DFT results

Within DD-RSH-CAM, interstitial Co in cubic BAs (F-43m) (remark: this charge state isn't settled) is found to have a Co–B nearest-neighbour bond length for charge +1 of 2.12 Å.